DFT results

When a free-standing (-101) film of 8 cation layers cut from monoclinic (P21/c) ZrO2 (with 1 × (3 O replaced by 2 N) on each face per 35 Å² cell) is calculated with HSE06 on r2SCAN+rVV10 geometries (remark: not checked against measurements), the γ_surf (mean of both faces, relative to the crystal and free NH3 and H2O at 0 K) is 3.16 J m⁻², the energy with respect to the bulk monoclinic (P21/c) phase and isolated NH3 and H2O molecules at 0 K is 872.9 meV per cation, the reaction energy per 3 O replaced by 2 N in the bare film, consuming NH3 and releasing H2O (negative if favorable) is 3.965 eV, the absolute difference in E_vac between the top and bottom surfaces is 0.00 eV and the ionisation potential shift relative to the clean slab (measured from the bulk valence band maximum, averaged over the two faces) is 0.26 eV.